With r2SCAN with the RPA's correction, we obtain for a neutral Au vacancy in BaSrAuGe3 [Fmmm] a V_Au formation energy (RPA-corrected) of 1.33 eV.